Calculated properties

Q: What does DFT (PBEsol) give for the (100) surface of NbW [P4/nmm] (11.3 Å film)?
A: The vacuum work function is 4.64 eV.

Task: estimate the r²SCAN+rVV10 result for a sheet of SnGeO3 [R-3] (1 layer).
Answer: cleaving energy 0.27 J/m²

Q: What does PET-OMat-S (machine-learned potential) give for a neutral Cd vacancy in Be2CdZn2Se5 [R3m] (40-atom cell, from the pure elements)?
A: The defect formation enthalpy ΔH_f is 1.81 eV.

Q: What does HSE06 hybrid DFT give for the (112̄0) face of rhombohedral LiCrSe₂ [R3̄m, rhombohedral] (thickness t = 14.6 Å)?
A: The EA is 4.63 eV.

Task: estimate the SevenNet-l3i5 (machine-learned potential) result for KIrS2 [R3m].
Answer: C44 19.12 GPa, polycrystalline Poisson's ratio ν (Hill average) 0.324, aggregate compressional wave velocity V_P 4.058 km s⁻¹, speed of sound (shear waves, polycrystal) 2.071 km s⁻¹ and elastic Debye temperature θ_D 251.4 K

Q: What does DD-r²SCANH give for vanadium replacing Re in monoclinic SrReO₃ [C2/m, monoclinic] (1 in every 6 substituted)?
A: The theoretical width of the largest electronic gap close to E_F is 2.399 eV, the theoretical HOMO-LUMO energy gap ΔE_HL is 2.399 eV, the net spin magnetization integrated over the cell is 2 μ_B and the maximum atom-resolved spin moment is 0.665 μ_B.

Q: What does r²SCAN+rVV10 give for monoclinic ZrTi₂Sn₂S₁₀ [C2/m, monoclinic]?
A: The electron effective mass is 0.60 m₀.

Q: What does HSE12s give for the neutral P vacancy (5-fold site) in tetragonal Ca₂Ni₄ZnP₃ [P4̄m2, tetragonal] (calculated in a cell of 30 atoms)?
A: The DOS near E_F (about ±0.4 eV) is 0.317 states/eV per atom.

Q: What does DFT-LDA give for Ir replacing Ti in MgAgAs-type TiPtGe (1 in every 8 substituted) (remark: doubtful: it includes the strain energy of another functional's geometry)?
A: The energy of substitution is 4.89 eV.

Task: estimate the r²SCAN+rVV10 result for the neutral O vacancy (site 2 of 3) in monoclinic Co₃Se₄O₁₀Cl₂ [C2/m, monoclinic] (38-atom supercell, referenced to the pure elements) (remark: doubtful: it includes the strain energy of another functional's geometry).
Answer: defect formation enthalpy ΔH_f 2.85 eV

Task: estimate the PBEsol+DMFT result for spinel GeCu2O4 [I41/amd] (remark: not the ground state).
Answer: max. long-lived d moment (PM state) 0.859 μ_B and largest unscreened (instantaneous) d-shell local moment 0.940 μ_B

Task: estimate the r²SCAN+rVV10 result for the neutral Se vacancy (site 2 of 2) in monoclinic Sc₂Se₃ [C2/c, monoclinic] (calculated in a cell of 30 atoms) (remark: doubtful: the moment doesn't fit the electron count, so bands are partly filled on this k-mesh).
Answer: net spin magnetization integrated over the cell 1.079 μ_B and maximum atom-resolved spin moment 0.126 μ_B

Task: estimate the HSEsol+SOC result for the (112̄0) face of rhombohedral Sc₂SbS [R3̄m, rhombohedral] (thickness t = 9.5 Å).
Answer: DOS near E_F (about ±0.2 eV) 0.361 states/eV per atom

Q: What does BLYP give for the (101) surface of CaAg4Zn2 [I4/mmm] (12.5 Å film)?
A: The vacuum work function is 3.94 eV.

Task: estimate the MS1 result for the neutral S vacancy (site 2 of 3) in monoclinic ordered PbS₀.₇₅Se₀.₂₅ [P2/m, monoclinic] (32-atom supercell, referenced to the pure elements) (remark: doubtful: it includes the strain energy of another functional's geometry).
Answer: defect formation enthalpy ΔH_f 2.12 eV

Task: estimate the MS0 result for neutral Ag on the La site in tetragonal La₂AgBi [P4/mmm, tetragonal] (32-atom supercell, referenced to the pure elements) (remark: doubtful: it includes the strain energy of another functional's geometry).
Answer: defect formation enthalpy ΔH_f 1.34 eV

Q: What does HSE06 hybrid DFT give for Zr replacing Y in tetragonal YPtCuGa₂ [P4/nmm, tetragonal] (1 in every 6 substituted)?
A: The DOS near E_F (about ±0.4 eV) is 0.420 states/eV per atom.

Q: What does r2SCAN meta-GGA give for the (100) surface of Cu2SiTe3 [Imm2] (4.2 Å film)?
A: The avg. NN distance r_NN is 2.467 Å, the extent of the slab's atomic coordinates along the surface normal is 2.705 Å and the closest atom–atom distance is 2.434 Å.

Task: estimate the HSE06 hybrid DFT result for orthorhombic Ca₃MnN₄ [Pmn2₁, orthorhombic].
Answer: DOS near E_F (about ±0.4 eV) 0.004 states/eV per atom and maximum atom-resolved spin moment 0.983 μ_B

Task: estimate the PET-OMat-S+D3(BJ) (machine-learned potential) result for the neutral As vacancy (site 5 of 6) in rhombohedral Al₇As₆Sb [R3m, rhombohedral] (42-atom supercell, referenced to the pure elements).
Answer: defect formation enthalpy ΔH_f 3.84 eV

Q: What does HISS give for the (010) face of monoclinic SrSn₅Te₆ [C2/m, monoclinic] (thickness t = 13.5 Å)?
A: The theoretical minimum direct energy gap is 1.092 eV.

Q: What does SevenNet-l3i5 (machine-learned potential) give for tetragonal RuFe₂Al₃ [P4/mmm, tetragonal]?
A: The formation energy is -0.48 eV atom⁻¹.

Q: What does DFT (PBEsol) give for a (001) surface slab of CaRuO₃ (slab thickness of about 8 Å) (remark: doubtful)?
A: The DOS near E_F (about ±0.2 eV) is 0.540 states/eV per atom, the spin polarization near the Fermi level is -17.91 % and the maximum atom-resolved spin moment is 1.026 μ_B.

Task: estimate the r²SCAN+rVV10 result for Na replacing Li in orthorhombic LiMnO₄ [Cmcm, orthorhombic] (1 in every 8 substituted).
Answer: energy of substitution 0.34 eV

Task: estimate the HSE06 hybrid DFT result for the (100) surface of Ba6CaMg [I4/mmm] (9.5 Å film).
Answer: vacuum work function 2.40 eV

Task: estimate the DFT (PBEsol) result for the neutral Sc vacancy (site 1 of 3) in trigonal Sc₂ZrCo₃ [P3̄m1, trigonal] (calculated in a cell of 36 atoms).
Answer: DOS near E_F (about ±0.4 eV) 0.670 states/eV per atom, spin polarization near the Fermi level 7.10 %, net spin magnetization integrated over the cell 3.887 μ_B and maximum atom-resolved spin moment 0.406 μ_B

Q: What does DFT (PBEsol) give for the (110) surface of PdAuIn2 [P4/mmm] (4.7 Å film)?
A: The surface formation energy is 0.67 J/m².

Q: What does PET-MAD-S 1.6 (machine-learned potential) give for orthorhombic Sc₄P₃S [Cmmm, orthorhombic]?
A: The elastic Debye temperature θ_D is 544.6 K.

Q: What does HSE06 hybrid DFT give for orthorhombic Ca₆Pd₅Ag [Cmmm, orthorhombic]?
A: The DOS near E_F (about ±0.4 eV) is 0.280 states/eV per atom.

Q: What does HISS give for the (100) face of tetragonal SrAg₂GaSi [I4mm, tetragonal] (thickness t = 8.9 Å)?
A: The vacuum work function is 3.40 eV.

Task: estimate the HSE06+SOC result for P substituting for Te in Cd4MnSe4Te [I-4] (1 in 4).
Answer: theoretical width of the largest electronic gap close to E_F 1.127 eV, net spin magnetization integrated over the cell 18.99 μ_B, maximum atom-resolved spin moment 4.448 μ_B and maximum absolute site-resolved orbital moment m_orb 0.047 μ_B

Task: estimate the SevenNet-0 (machine-learned potential) result for the (010) face of orthorhombic Fe₂CoPt₃ [Cmmm, orthorhombic] (thickness t = 17.0 Å).
Answer: surface formation energy 1.43 J/m²